Calculated properties

We ran r2SCAN meta-GGA on Co₁₂Pt₃In (Im3̄m) and found that its magnetic moment is 1.47 μB per atom.
When RbPb₂Br₅ (I4/mcm) is calculated with HSEsol, the magnetic moment is 0.00 μB per atom.
When MgGa2S4 (I-4) is calculated with r2SCAN+rVV10, the magnetic moment is 0.00 μB per atom.
When MgSiTe₃ (Pcca) is calculated with r2SCAN+rVV10, the magnetic moment is 0.00 μB per atom.